DFT results

Ti2Ag (space group No. 139) (using the Zr2Ag cell parameters) was studied in DFT-PBEsol, where its Fermi velocity averaged over the Fermi surface equals 3.174 10⁵ m/s, its Drude plasma energy ħω_p averaged over directions equals 3.197 eV, its basal-plane Drude plasma energy ħω_p equals 2.986 eV, its intraband plasma energy for polarisation parallel to the c axis equals 3.583 eV, its direction-averaged resistivity scaling figure of merit (ρ_0λ) equals 18.03 10⁻¹⁶ Ω m² and its basal-plane ρλ equals 20.98 10⁻¹⁶ Ω m².
ordered Ta0.5Nb0.5P (space group No. 123) was studied in r2SCAN+SOC (remark: doubtful), where its Fermi velocity averaged over the Fermi surface equals 6.489 10⁵ m/s.
Within DFT-PBEsol, Ni3Ge (space group No. 221) (using the Ni3Sn cell parameters) is found to have a Fermi velocity averaged over the Fermi surface of 1.276 10⁵ m/s and a max. atomic spin moment m_s of 0.000 Bohr magnetons.
Within DFT-PBE, W3Ni (space group No. 221) (remark: doubtful) is found to have a Fermi velocity averaged over the Fermi surface of 4.709 10⁵ m/s.
Within r2SCAN+rVV10, V2C (space group P-3m1) (remark: doubtful) is found to have a Fermi velocity averaged over the Fermi surface of 2.149 10⁵ m/s.
Within LAK, CsCl-type LiAg (space group No. 221) (remark: doubtful) is found to have a Fermi velocity averaged over the Fermi surface of 10.52 10⁵ m/s.
D022 VAl3 was studied in DFT (LDA), where its Fermi velocity averaged over the Fermi surface equals 2.147 10⁵ m/s.
Within DFT-PBEsol, alpha-Ti (space group No. 194) (external pressure of 4.5 GPa) (remark: doubtful) is found to have a Fermi velocity averaged over the Fermi surface of 2.644 10⁵ m/s.
Within DFT-PBE, AgPt (space group No. 164) (using the AgAl cell parameters) (remark: doubtful) is found to have a Fermi velocity averaged over the Fermi surface of 3.831 10⁵ m/s.
CdSe (space group Fm-3m) was studied in PBE+D3, where its Fermi velocity averaged over the Fermi surface equals 4.080 10⁵ m/s.
ZnSe (space group No. 225) was studied in DFT (LDA), where its Fermi velocity averaged over the Fermi surface equals 5.366 10⁵ m/s and its E − E_ZB equals 263.8 meV/atom.
NiAgCu2 (space group No. 139) was studied in revPBE, where its Fermi velocity averaged over the Fermi surface equals 5.816 10⁵ m/s.
Within DFT (LDA), breithauptite (NiSb) (external pressure of 10 GPa) (remark: doubtful) is found to have a Fermi velocity averaged over the Fermi surface of 6.578 10⁵ m/s.
AuCu3-type YIn3 was studied in DFT-r2SCAN (remark: doubtful), where its Fermi velocity averaged over the Fermi surface equals 6.712 10⁵ m/s.
TiTaSi2 (space group No. 123) (using the TiTaAl2 cell parameters) was studied in DFT-PBEsol (remark: doubtful), where its Fermi velocity averaged over the Fermi surface equals 4.122 10⁵ m/s.
Within DFT-PBE, L11 PtCu (space group R-3m) is found to have a Fermi velocity averaged over the Fermi surface of 7.284 10⁵ m/s.